First-principles data

HfO2(001) (monoclinic, hydroxylated, bridging OH at 7.6 nm⁻²), surface O atom (bonded to 2 Hf, and to N of the adsorbate; accepting an H bond from O; 0.2 Å below the adsorbate-free surface's top heavy atom) beside reacted NF3 (split into NO (with O from the slab, on O) and 3 × F (on Hf)), coverage 0.95 × 10¹⁴ cm⁻²
functional: r2SCAN on r2SCAN+rVV10 geometries
remark: other products may be lower; less sure, as electrons probably drifted into a level that the hole pulls down
Q_Bader of O (final state, incl. core-hole charge): -0.60 e

monoclinic ZrO2 [P21/c], F on O's site next to Y on Zr's site, charge 0, on the O site with 3 Zr at 2.05 to 2.16 Å
functional: r2SCAN meta-GGA
atoms-in-molecules (AIM) charge of one oxygen atom 5.1 Å from the defect's center: -1.35 e